DFT results

When InGa2AlO6 (R3) is calculated with GGA-PBEsol, the cell volume per atom is 10.1 Å3/atom.